Within r2SCAN+U+rVV10, MnNbP2O6 [No. 1] is found to have an average volume per atom of 12 Å^3/atom.